Computed values

At the GW (G₀W₀@PBE) level, K$_{2}$Te [Fm$\bar{3}$m, #225] (under +5.4% shear between [001] and [110]) shows a theoretical VBM–CBM gap of 3.6 eV.